DFT results

Bi$_2$LaSn in P4/mmm, neutral Bi$_{\mathrm{Sn}}$, 32-atom supercell, elemental reference states
functional: PET-OMAD-S (machine-learned potential)
defect formation enthalpy ΔH$_f$: 0.14 eV

Mn6N in C2/m, neutral C interstitial, 28-atom cell, Mn-rich
functional: LDA
remark: doubtful: it includes the strain energy of another functional's geometry
defect formation enthalpy ΔH$_f$: -0.16 eV

La$_2$MnNZn in P4/mmm, neutral V$_{\mathrm{Zn}}$, 30-atom supercell, elemental reference states
functional: PET-OMat-S (machine-learned potential)
defect formation enthalpy ΔH$_f$: 0.62 eV

MgTe$_7$Zn$_6$ in R3m, neutral V$_{\mathrm{Te}}$ (site 3 of 7), 42-atom supercell, elemental reference states
functional: PBEsol
defect formation enthalpy ΔH$_f$: 3.22 eV

Nb$_4$Sn$_3$ in I4/mmm, neutral V$_{\mathrm{Sn}}$ (14-fold site), 35-atom host supercell, Nb-rich regime
functional: r2SCAN
remark: doubtful
defect formation enthalpy ΔH$_f$: 1.85 eV

Ba2SrAu6 in P-31m, neutral Ba vacancy, 27-atom cell, from the pure elements
functional: r2SCAN+D4
defect formation enthalpy ΔH$_f$: 3.69 eV

AsCNbZr in P-3m1, neutral As$_{\mathrm{C}}$ (next to 6 Zr), 32-atom supercell, elemental reference states
functional: MACE-MPA-0 (machine-learned potential)
defect formation enthalpy ΔH$_f$: 1.43 eV

D019 Ir$_3$W in P6$_3$/mmc, neutral N$_{\mathrm{i}}$, 24-atom host supercell, Ir-rich regime
functional: PET-MAD-S 1.6 (machine-learned potential)
defect formation enthalpy ΔH$_f$: 3.00 eV

Ca$_2$Nb$_3$O$_8$ in C2/m, neutral V$_{\mathrm{Nb}}$ (site 2 of 2), 26-atom supercell, elemental reference states
functional: r2SCAN
remark: doubtful: a missing or small moment may come from starting with too little spin, or none
defect formation enthalpy ΔH$_f$: 0.25 eV

CHfNNb in P3m1, neutral V$_{\mathrm{Nb}}$ (next to 3 C and 3 N), 32-atom supercell, elemental reference states
functional: HSE06
remark: doubtful: it includes the strain energy of another functional's geometry
defect formation enthalpy ΔH$_f$: 4.76 eV

GaOSr$_3$ in Pm-3m, neutral N$_{\mathrm{i}}$, 40-atom supercell, elemental reference states
functional: PBEsol
remark: doubtful
defect formation enthalpy ΔH$_f$: -0.54 eV

Ir$_5$Ru$_4$ in I4/mmm, neutral V$_{\mathrm{Ir}}$ (next to 6 Ir and 6 Ru), 27-atom host supercell, Ru-rich regime
functional: r2SCAN+SOC
remark: doubtful: it includes the strain energy of another functional's geometry
defect formation enthalpy ΔH$_f$: 2.55 eV